{"compound": "amorphous InGaZnO4", "system": "O atom (bonded to 2 In, 1 Ga and 1 Zn; 2.95 Å from the defect) at an O vacancy holding one H (charge -1; as H on metal; the missing O was bonded to 3 In and 1 Ga; nearest metals In at 2.1 Å, In at 2.3 Å, Ga at 2.4 Å, In at 2.6 Å and Ga at 3.7 Å)", "method": "HSE06 on r2SCAN geometries", "remark": "such values missed their lab check; a learned potential made the glass; metals trap two of the electrons, and in HSE06 such forms are almost never as stable as charge +1", "¹⁷O quadrupolar coupling constant C_Q [MHz]": 3.95}